{"formula": "HfTa3C4", "sg": "Pm-3m, #221", "xc": "AM05", "formation energy [eV/atom]": -0.79}
{"formula": "TaNb3As2P2", "sg": "Cm, #8", "xc": "PET-OMat-S (machine-learned potential)", "formation energy [eV/atom]": -0.80}
{"formula": "CdSiO3", "sg": "R-3c, #167", "experiment": "CdSiO3 (monoclinic, P21/c): formation enthalpy = -1189 kJ/mol (298 K)", "xc": "MACE-MPA-0 (machine-learned potential)", "formation energy [eV/atom]": -1.98}
{"formula": "Ge3Sn3N8", "sg": "R3", "xc": "vdW-DF2", "remark": "doubtful: it includes the strain energy of another functional's geometry", "formation energy [eV/atom]": 0.36}
{"formula": "ScTaO4", "sg": "Pmn21", "xc": "DFT-r2SCAN", "formation energy [eV/atom]": -3.34}
{"formula": "Sc2InAlN4", "sg": "Cmmm, #65", "xc": "PET-OMat-S (machine-learned potential)", "formation energy [eV/atom]": -1.12}
{"formula": "Ba3O2S", "sg": "I4/mmm, #139", "xc": "DFT (LDA)", "formation energy [eV/atom]": -2.63}
{"formula": "rutile VO2", "case": "started as P21/c", "experiment": "formation enthalpy = -713 kJ/mol (tetragonal)", "xc": "DFT-PBEsol", "remark": "doubtful: it includes the strain energy of another functional's geometry", "formation energy [eV/atom]": -2.44}
{"formula": "TiN", "experiment": "formation enthalpy = -336 kJ/mol, or -1.74 eV/atom (NaCl type, 298 K)", "xc": "SevenNet-0 (machine-learned potential)", "formation energy [eV/atom]": -1.80}
{"formula": "monoclinic HfO2", "sg": "P21/c, #14", "experiment": "formation enthalpy = -1140 kJ/mol (monoclinic, 298 K)", "xc": "PW91", "formation energy [eV/atom]": -3.67}
{"formula": "ordered In0.875Al0.125N", "sg": "Pm, #6", "xc": "PBE+D3", "remark": "doubtful: it includes the strain energy of another functional's geometry", "formation energy [eV/atom]": -0.13}
{"formula": "Ba2Zr2N3F3", "sg": "P4mm, #99", "xc": "DFT-PBE", "formation energy [eV/atom]": -2.16}